Simulation summary

With PBEsol, we obtain for the point defect Cd_{Al} in CrAlF6 [R-3] (substitution level 1/4) a net spin moment of the cell of 11 μB and a largest spin moment on one atom of 2.479 μB.